{"compound": "monoclinic NiAuSn₆(110)", "space_group": "C2/m", "system": "9.9 Å film", "method": "HSEsol", "electronic density of states near the Fermi level (within about 0.2 eV) [states/eV per atom]": 0.422}